According to r²SCAN+rVV10, the band of the Si-O stretch of OH bonded to Si (mixed with the Si-O stretch of O bonded to Hf and Si; one mode per cell) at the reacting site before the step (O)2Hf(NEtMe)2* + H2O → (O)2Hf(NEtMe)(OH)* + HNEtMe (earlier: Hf(NEtMe)4 binds at O-H and loses NEtMe as HNEtMe, then the grafted group loses NEtMe as HNEtMe to another O-H) on amorphous SiO2 with 4.1 OH per nm² (1.5 nm² cell) (remark: such values missed their lab check in r2SCAN+rVV10; one small patch, and a learned potential made the glass) has a harmonic frequency of 979 cm^-1 and an ω_harm (D in place of H) of 979 cm^-1.
According to DFT (PBEsol), the band of the antisymmetric N-H stretch of weakly hydrogen-bonded NH2 bonded to Si (5 modes per cell) at the reacting site before the step N-MoF5* + N2H4 → N-MoF4(NHNH2)* + HF (earlier: MoF6 binds at N-H and loses F as HF; one surface proton had also moved) on β-Si3N4(0001) with 6.0 NH2/nm² and 6.0 NH/nm² (1.5 nm² cell) (remark: such values missed their lab check in r2SCAN+rVV10) has a harmonic freq. (intensity-weighted avg.) of 3513 cm^-1.
At the DFT (PBEsol) level, the band of the antisymmetric N-C stretch of CH3 bonded to N (3 modes per cell) at the reacting site after the step S-H* + Hf(NMe2)4 → S-Hf(NMe2)3* + HNMe2 on Ge(100)-(2×1) with 0.5 ML SH and 0.5 ML H (one of each on every dimer, SH all on one side of the row) (1.3 nm² cell) (remark: the product may have lower forms) shows a harmonic freq. (intensity-weighted avg.) of 1180 cm^-1.
At the r²SCAN+rVV10 level, the band of the antisymmetric Hf-O stretch of O bonded to three Hf and Si (mixed with the skeletal bend at Si bonded to three Cl and two O; one mode per cell) at the reacting site after the step O-H* + SiCl4 → O-SiCl3* + HCl on hydroxylated monoclinic HfO2(-111), with 2.3 terminal OH and 2.3 bridging OH per nm² (1.3 nm² cell) (remark: such values missed their lab check in r2SCAN+rVV10; the product may have lower forms; less sure, as it couples to atoms that were held) shows a harmonic frequency of 527 cm^-1 and an ω_harm (D in place of H) of 525 cm^-1.
At the r²SCAN+rVV10 level, the band of the umbrella of GeH3 bonded to Si (2 modes per cell) at the reacting site after the step Ge2H6(g) → GeH3* + GeH3* (at two top atoms that face each other across a trough (bare Si and bare Si)) on Si(110) with adsorbed H covering the rest of the surface (1.3 nm² cell) (remark: the product may have lower forms) shows a harmonic freq. (intensity-weighted avg.) of 775 cm^-1 and an ω_harm (D in place of H) of 556 cm^-1.
According to PBEsol at r²SCAN's lattice, interstitial N in wurtzite AlN [P63mc] (charge -1, Cs symmetry, local vibrational mode: the only one, an asymmetric N-N-Al stretch) has a harmonic vibrational frequency of 1106 cm^-1.
According to DFT (PBEsol), the band of the bend of OH bonded to Ga and In (the highest in wavenumber of 3 such; one mode per cell) at the reacting site after the step O-H* + O-SiH2(NEt2)* → (O)2SiH2* + HNEt2 (earlier: SiH2(NEt2)2 binds at O-H and loses NEt2 as HNEt2) on amorphous InGaZnO4 with 6.9 OH/nm² (1.2 nm² cell) (remark: such values missed their lab check in r2SCAN+rVV10; one small patch, and a learned potential made the glass; the product may have lower forms) has a harmonic frequency of 1094 cm^-1.
According to DFT (r2SCAN), the Mg_{Hf}-N_{O} associate in ordered Hf0.5Zr0.5O2 [No. 7] (polar orthorhombic phase, Hf and Zr in alternate (001) planes, charge +3, at a 3-fold site of O, C1 symmetry, local vibrational mode: the 3rd highest of 3) (remark: its lab check passed, but had no case like this) has a harmonic vibrational frequency of 862 cm^-1 and a harmonic LVM frequency (defect nitrogen as ¹⁵N instead of ¹⁴N) of 857 cm^-1.
According to RPBE at r²SCAN's lattice, the N_{O}-Zn_{Sn} associate in rutile tin dioxide [No. 136] (charge +3, C1 symmetry, local vibrational mode: the 3rd highest of 3) (remark: its lab check passed, but had no case like this; may lie within the host's longitudinal optical band) has a harmonic vibrational frequency of 797 cm^-1.
At the DFT (PBEsol) level, the band of the rock of CH3 bonded to Al (the lower in wavenumber of 2 such; one mode per cell) at the reacting site after the step AlMe2(OiPr) → AlMe(OiPr)* + Me* on clean Ru(0001) surface (1.0 nm² cell) (remark: such values missed their lab check in r2SCAN+rVV10; the product may have lower forms) shows a harmonic frequency of 587 cm^-1.
At the r²SCAN+rVV10 level, the band of the up-and-down vibration of H bonded to three Mo (mixed with the in-plane vibration of H bonded to three Mo; one mode per cell) at the reacting site after the step H2S → SH* + H* (H2S dissociates at a bond to H) on Mo(110), with half a layer of O in threefold hollows (2×1) (1.1 nm² cell) (remark: such values missed their lab check in r2SCAN+rVV10; the product may have lower forms) shows a harmonic frequency of 1364 cm^-1 and an ω_harm (D in place of H) of 965 cm^-1.
At the RPBE at r²SCAN's lattice level, the C_{Si}-S_{C} associate in 4H-silicon carbide [No. 186] (4H polytype, charge +1, Cs symmetry, local vibrational mode: the only one, mostly of atoms other than the defect's C, in a phonon gap) (remark: its lab check passed, but had no case like this) shows a harmonic vibrational frequency of 690 cm^-1.
According to rev-vdW-DF2, the band of the symmetric Mo-O stretch of O bonded to Mo and Rh (one mode per cell) at the reacting site after the step MoO2Cl2 → MoO2Cl* + Cl* on clean Rh(111) surface (1.0 nm² cell) (remark: such values missed their lab check in r2SCAN+rVV10; the product may have lower forms) has a harmonic frequency of 799 cm^-1.
At the PBEsol at r²SCAN's lattice level, the B_{Ga}-Sn_{Ga} associate in zinc-blende gallium arsenide (charge +1, Cs symmetry, local vibrational mode: the highest of 3) shows a harmonic vibrational frequency (64-site supercell, single k-point) of 515 cm^-1.